Simulation summary

[r2SCAN-D4//ωB97X-D3(BJ)] the gas-phase ion-pair formation e⁻ + Pt(CO)3(SMe2) → Pt(CO)2(SMe2)⁻ + CO⁺ + e⁻ (remark: not checked against measurements): thermochemical onset at 0 K = 14.04 eV
[PBEsol] W-for-Si substitution at the (101) twin boundary of MnP-structure NiSi, solute concentration per unit boundary area: 0.99 nm⁻² (remark: not checked against measurements; a lower structure may exist): segregation energy from the same sort of site in bulk NiSi (negative if bound) at the most stable site = -1.28 eV
[rev-vdW-DF2] Rh(C2H4)2(acac) adsorbed on Rh(111) precovered with 10.2 O per nm², 1.57 nm² cell, acac: acetylacetonate (remark: this method missed its lab check on clean surfaces; includes a transfer of charge that depends on the cell, and is probably overstated; it may split as it lands; it binds differently on the clean surface): change in adsorption energy relative to the clean surface (positive = weaker binding) = 0.98 eV
[r2SCAN on r2SCAN+rVV10 geometries] a free-standing (011) film of 8 cation layers cut from polar orthorhombic (Pca21) HfO2, polar axis c, with 2 H2O taken up on each face and 1 × (H⁺ taken off on the positive face and H⁺ added on the negative face) per 37 Å² cell (remark: not checked against measurements; the bare film is only metastable): ΔE per cell for H2O uptake by the bare film (ΔE < 0 is favorable) = -7.446 eV